Simulation summary

[RPBE on r2SCAN geometries] Os [P63/mmc], slip by 1/3[-12-10] on (10-11) (remark: not checked against measurements): γus (normal relaxation only) = 2026 mJ/m²
[r2SCAN] niobium arsenide [I4₁md, #109], shear displacement by [010] across the (001) plane, slip between atomic layers separated by 1.97 Å (remark: not checked against measurements): γus (normal relaxation only) = 1941 mJ/m², normalised shear displacement at the peak of the γ-line, out-of-plane relaxation only = 0.5, peak restoring shear stress from the GSFE curve, normal-only relaxation = 18.58 GPa
[PBEsol on r2SCAN geometries] GaP [P63mc], slip by 1/3[-1-123] on (11-22), between atomic planes 1.23 Å apart (remark: not checked against measurements): γ_usf, relaxed parallel as well as perpendicular to the slip plane = 1910 mJ/m²
[LDA on r2SCAN geometries] dinickel silicide [Pnma, #62], shear displacement by [010] across the (101) plane, interplanar spacing at the slip plane 0.77 Å, lattice parameters b < a < c (remark: not checked against measurements): γ_usf, relaxed parallel as well as perpendicular to the slip plane = 795 mJ/m²
[r2SCAN] titanium aluminide [P4/mmm, #123], slip by 1/2[1-10] on the (111) plane (remark: not checked against measurements; a lower, probably false magnetic state was set aside): γ_usf, relaxed parallel as well as perpendicular to the slip plane = 588 mJ/m², fraction of the full slip at which the generalized stacking fault energy peaks, also relaxed laterally = 0.32
[RPBE on r2SCAN geometries] TiSi2 [Fddd], slip by 1/2[1-10] on (001), between atomic planes 2.13 Å apart, axes b < a < c (remark: not checked against measurements): γus (normal relaxation only) = 1313 mJ/m²
[r2SCAN] magnesia [Fm-3m, #225], slip by 1/2[1-10] on the (110) plane, ε⊥ = −3% (tension positive), energies as enthalpies at the resulting constant normal stress (remark: not checked against measurements): γus (normal relaxation only) = 1486 mJ/m², normalised shear displacement at the peak of the γ-line, out-of-plane relaxation only = 0.5, peak restoring shear stress from the GSFE curve, normal-only relaxation = 18.34 GPa
[PBEsol on r2SCAN geometries] germanium [Fd-3m, #227], slip by 1/2[1-10] on the (111) plane, shuffle set, free-electron concentration of 2×10²⁰ cm⁻³ (remark: not checked against measurements): γus (normal relaxation only) = 1155 mJ/m²
[LDA on r2SCAN geometries] nickel disilicide [Fm-3m, #225], shear displacement by [100] across the (001) plane, 1.39 Å between the planes across the cut, 3% out-of-plane tensile strain, constant-stress enthalpy including the work term of the normal load (remark: not checked against measurements): γus (normal relaxation only) = 1521 mJ/m²
[LDA on r2SCAN geometries] silicon [Fd-3m, #227], slip by 1/6[11-2] on the (111) plane, glide set, electron-doped to 2×10²⁰ e⁻/cm³ (remark: not checked against measurements): γus (normal relaxation only) = 1792 mJ/m², GSFE at full slip (normal relaxation only) = 37.8 mJ/m²
[HSE06 on r2SCAN geometries] SiC [P63mc], slip by 1/3[-12-10] on (10-10), between atomic planes 0.89 Å apart, between its closer planes (remark: not checked against measurements): γ_usf, relaxed parallel as well as perpendicular to the slip plane = 4124 mJ/m²
[LDA on r2SCAN geometries] lead(II) selenide [Fm-3m, #225], slip by 1/2[1-10] on the (111) plane (remark: not checked against measurements; the crystal is soft or unstable, so it depends on the cell's height): γ_usf, relaxed parallel as well as perpendicular to the slip plane = 364 mJ/m²
[HSE06 on r2SCAN geometries] zinc(II) selenide [F-43m, #216], slip by 1/2[1-10] on the (111) plane, shuffle set, free-electron concentration of 2×10²⁰ cm⁻³ (remark: not checked against measurements): γus (normal relaxation only) = 822 mJ/m²
[PBEsol on r2SCAN geometries] hafnium disilicide [Cmcm, #63], shear displacement by [100] across the (001) plane, slip cut through an interlayer gap of 1.82 Å, lattice constants b > a > c (remark: not checked against measurements): γ_usf, relaxed parallel as well as perpendicular to the slip plane = 1390 mJ/m²
[LDA on r2SCAN geometries] carbon [Fd-3m, #227], slip by 1/2[1-10] on the (111) plane, shuffle set, 2% biaxial compressive strain in the slip plane (remark: not checked against measurements): γus (normal relaxation only) = 10191 mJ/m²
[PBEsol on r2SCAN geometries] platinum dialuminide [Fm-3m, #225], slip by 1/2[1-10] on the (111) plane, glide between the more closely spaced pair of atomic layers, 0.85 Å apart (remark: not checked against measurements): γus (normal relaxation only) = 2283 mJ/m²